Calculated properties

Q: What does PET-MAD-S 1.6 (machine-learned potential) give for PbGeSeS3 (space group P1)?
A: The bulk modulus is 17 GPa.

Q: What does Vashishta (force field) give for high quartz (silicon dioxide) (+1.6% biaxial strain in (0001), no Poisson relaxation)?
A: The strain energy E_s is 2.301 meV per atom and the average in-plane normal stress (+ tensile, − compressive) is 1.671 GPa.

Task: estimate the PET-OMat-S (machine-learned potential) result for ordered Ta2In0.5Al0.5C (space group P-6m2).
Answer: bulk modulus 178 GPa

Task: estimate the GGA-PBEsol result for FePtNi2 (space group Pmm2) (+0.75% [100] uniaxial strain).
Answer: V/N 12.0 A^3/atom

Task: estimate the PBE+D3(BJ) result for ordered WSe0.25S1.75 (space group Cm) ((100) in-plane biaxial strain of -2.4%).
Answer: maximum first-shell W–neighbour separation r_max 2.519 angstrom and out-of-plane strain ε_⊥ for the (100) orientation 0.829 %

Q: What does PET-MAD-S 1.6 (machine-learned potential) give for Sc6GaC2Bi (space group P4/mmm) (remark: without LO-TO splitting)?
A: The ω_max(Γ) is 564 cm-1.

Q: What does GGA-PBE give for RbLaSn2S6 (space group P4/mmm)?
A: The V/N is 26.2 A^3/atom.

Task: estimate the PET-OMat-S (machine-learned potential) result for Ta3SbSe16I2 (space group F222).
Answer: V/N 29.7 A^3/atom

Task: estimate the LDA result for ZnSnO2 (space group P4mm) (at 2 GPa).
Answer: V/N 14.8 A^3/atom

Q: What does HSE06@PBE give for ZrSiC2 (space group R3m)?
A: The computed band gap is 1.78 eV.

Q: What does PET-OMat-S (machine-learned potential) give for Co2Ni2Pd (space group R-3m) (remark: without LO-TO splitting)?
A: The ω_max(Γ) is 282 cm-1.

Q: What does PET-OMat-S (machine-learned potential) give for Bi2FeAlO6 (space group R3) (remark: not the ground state)?
A: The bulk modulus is 116 GPa.

Task: estimate the LDA result for Li2TaSbO6 (space group R3) (remark: without LO-TO splitting).
Answer: ω_max(Γ) 863 cm-1

Q: What does RPBE give for ordered In0.5Ga0.5AlO3 (space group R3) (-2% [0001] uniaxial strain)?
A: The computed band gap is 2.89 eV.

Task: estimate the GGA-PBEsol result for scandium(III) oxide (space group R-3c) (+2% [0001] uniaxial strain).
Answer: strain energy E_s 2.691 meV per atom and stress along the uniaxial loading direction (positive for tension) 3.951 GPa

Task: estimate the rev-vdW-DF2 result for CaHfAs2 (space group R-3m) ((0001) in-plane biaxial strain of +1%).
Answer: D(E) averaged from about 0.2 eV below to about 0.2 eV above E_F 0.138 states/eV per atom, strain energy E_s 1.958 meV per atom and average in-plane normal stress (+ tensile, − compressive) 1.360 GPa

Q: What does rev-vdW-DF2 give for 1T-TiSSe?
A: The ρ_calc is 4.359 g/cc, the average nearest-neighbor distance is 2.461 angstrom, the a is 3.449 angstrom, the c is 5.875 angstrom and the mean Ti-site bond distance (CN = 6) is 2.488 angstrom.

Task: estimate the r²SCAN result for HfNbSnO6 (space group Imm2).
Answer: D(E) averaged from about 0.2 eV below to about 0.2 eV above E_F 0.171 states/eV per atom

Task: estimate the GGA-PBEsol result for CrFe2Co2Ni7 (space group P-4m2).
Answer: D(E) averaged from about 0.4 eV below to about 0.4 eV above E_F 1.016 states/eV per atom, DOS spin polarization near E_F -15.38 % and largest atomic spin magnetic moment 2.827 Bohr magnetons

Task: estimate the r²SCAN result for a freestanding sheet of cadmium(II) fluoride.
Answer: average electron effective mass 0.54 m0

Task: estimate the TASK result for lead titanium oxide (space group Pm-3m) (fixed PbZrO3 cell) (remark: doubtful).
Answer: m_h* (harmonic average over directions) 1.759 m0

Task: estimate the GGA-PBE result for GeSi6 (space group R3m) ([11-20], [1-100] shear strain component = +4.5%).
Answer: average nearest-neighbor distance 2.362 angstrom, min. Ge–1NN distance 2.377 angstrom and maximum first-shell Ge–neighbour separation r_max 2.425 angstrom

Q: What does GGA-PBE give for cubic LaAlO3 (space group Pm-3m)?
A: The ρ_calc is 6.374 g/cc, the average nearest-neighbor distance is 2.068 angstrom, the a is 3.819 angstrom and the mean Al-site bond distance (CN = 6) is 1.910 angstrom.
Experimentally, it has a = 3.778 Å (perovskite). Experimentally, LaAlO3 (perovskite, R-3c) has a density of 6.532 g/cm³ (from unit-cell volume).

Task: estimate the GGA-PBEsol result for MnFePtPd (space group Pmmm) (remark: not the ground state).
Answer: ΔE_f -0.11 eV atom⁻¹